Computed values

We ran r2SCAN on a Zn atom (bonded to 4 O; 3.72 Å from the defect) at an O vacancy (charge +2; the missing O was bonded to 2 Ga and 1 Zn; nearest metals Ga at 1.8 Å, Ga at 2.0 Å, Zn at 2.3 Å, Zn at 3.0 Å and Zn at 3.7 Å) in amorphous InGaZnO<sub>4</sub> with a low mass density of 5.24 g cm⁻³ (remark: such values missed their lab check; a learned potential made the glass; includes a lasting rearrangement of the glass) and found that its quadrupole coupling C_Q of ⁶⁷Zn is -16.2 MHz and its field-gradient asymmetry η is 0.32.